Simulation summary

P2 S6 Sn1 (R3) | Boltzmann equation in r2SCAN+rVV10 | share of the lattice thermal conductivity that is tunnelling between modes at 300 K by the Boltzmann equation in r2SCAN 1.18 % | ratio of the best direction's lattice thermal conductivity to the worst's at 300 K by the Boltzmann equation in r2SCAN 5.02 | lattice thermal conductivity in its worst direction at 300 K by the Boltzmann equation in r2SCAN 1.51 W/(m K) | mean width of the phonons, as a share of their frequency, at 300 K by the Boltzmann equation in r2SCAN 1.17 % | mean lattice thermal conductivity in r2SCAN with dispersion forces at 300 K 5.6 W/(m K)
Zr2Be2C3 (R-3m) | DFT-r2SCAN | resistivity at 300 K 17.4 μΩ cm
Sc7 Te14 Y6 (R-3) | DFT-r2SCAN | net moment 0.00 μB per atom
Ag4 Al3 Zn1 (P-6m2) | DFT-r2SCAN | bulk modulus 103 GPa
Br1 Cl1 Cs1 In1 O3 Te1 (P-1) | DFT-HSE06 | volume 26.5 Å³ per atom
SiC (Cmc21), start: r²SCAN, carriers: holes | G₀W₀@r2SCAN, with spin-orbit coupling where it matters, averaged at 300 K, over all directions | mean hole mass by G0W0 1.32 mₑ [experimental value: SiC (6H, P63mc): hole mass = 1 m_e]
MgPtF6 (R-3) | DFT-r2SCAN | energy of formation -2.42 eV per atom
Mg3MnO4 (Pm-3m), temperature: 300, grain: 20 | Boltzmann equation in PET-OMat, on a structure that the potential relaxed and DFT didn't (remark: without scattering by spins) | mean lattice thermal conductivity at 300 K by the Boltzmann equation in a learned potential 17.22 W/(m K) | lattice thermal conductivity in its best direction at 300 K by the Boltzmann equation in a learned potential 17.22 W/(m K) | lattice thermal conductivity in its worst direction at 300 K by the Boltzmann equation in a learned potential 17.22 W/(m K) | ratio of the best direction's lattice thermal conductivity to the worst's at 300 K by the Boltzmann equation in a learned potential 1.00 | mean lattice thermal conductivity with one isotope of each element at 300 K by the Boltzmann equation in a learned potential 17.56 W/(m K) | lattice thermal conductivity along a at 300 K by the Boltzmann equation in a learned potential 17.22 W/(m K)
H1 I2 K1 (R-3m) | r2SCANh | static permittivity 14.0
Be2 Fe1 Ni1 (P4/mmm) | DFT-r2SCAN | shear modulus 104 GPa | Young's modulus 259 GPa
CsRb2Ta3O6(BO3)2 (Amm2) | DFT-r2SCAN | volume 13.5 Å³ per atom
MgGa2Ge2As2 (R-3m) | r2SCAN+rVV10 | bulk modulus 70 GPa